Simulation summary

Within HSE, a pair made of a substitutional fluorine impurity at the oxygen site and a substitutional chlorine impurity at the oxygen site (FO–ClO) in monoclinic zirconium(IV) oxide (charge -1, spin 1/2, on the O site with 3 Zr at a mean 2.09 Å and the O site with 3 Zr at a mean 2.09 Å, about C1 symmetry, nucleus: Zr with 5 O at 2.11 to 2.27 Å, 1 F at 2.35 Å and 1 Cl at 2.41 Å, 4.52 Å from the atom with the most spin) (remark: hardly checked against measurements for such a metal; this charge is never the stable one; the orbital term is left out, and may be large; the isotropic part lacks core polarization) is found to have an axial ⁹¹Zr hyperfine coupling b (A∥ = a + 2b) of 0.54 MHz.
A pair made of a substitutional strontium impurity at the hafnium site and a substitutional nitrogen impurity at the oxygen site (SrHf–NO) in ordered Hf0.5Zr0.5O2 (space group Pc) (polar orthorhombic phase, Hf and Zr in alternate (001) planes, charge +2, spin 1/2, on the O site with 2 Hf and 1 Zr at a mean 2.11 Å, about C1 symmetry, nucleus: Zr with 6 O at 1.99 to 2.48 Å and 1 N at 2.23 Å, 2.23 Å from the atom with the most spin) was studied in PBEsol on HSE06 geometries (remark: the isotropic part lacks core polarization), where its axial ⁹¹Zr hyperfine coupling b (A∥ = a + 2b) equals -6.03 MHz.